| formula | space group | system | functional | remark | net unpaired spin inside the atomic Voronoi polyhedron [electrons] |
|---|---|---|---|---|---|
| quartz (SiO2) | P3221 | C-O pair (C(Si)–O(i)), charge +1, spin 1/2, about C1 symmetry, nucleus: Si with 4 O at 1.61 to 1.62 Å, 2.97 Å from the atom with the most spin | PBEsol on HSE06 geometries | - | 0.000 |
| diamond cubic Si | Fd-3m | Ga on Si's site next to Sn on Si's site, charge 0, spin 1/2, about C3v symmetry, nucleus: Si with 4 Si at 2.35 to 2.36 Å, 3.87 Å from the atom with the most spin, mean of 3 alike | PBEsol on HSE06 geometries | probably depends on the cell's size | 0.022 |
| β-Si3N4 | P63/m | interstitial Ta, charge -2, spin 1/2, about C1 symmetry, nucleus: Ta with 5 N at 2.39 to 2.69 Å and 3 Si at 2.46 to 2.70 Å, part of the defect and with the most spin | PBEsol on HSE06 geometries | a lower, rearranged state exists | 0.730 |
| m-HfO2 | - | In-vacancy pair (InHf–VO), charge +2, spin 1/2, on the O site with 3 Hf at a mean 2.08 Å, about C1 symmetry, nucleus: Hf with 7 O at 2.03 to 2.23 Å, 2.19 Å from the atom with the most spin | r²SCAN on HSE06 geometries | - | -0.010 |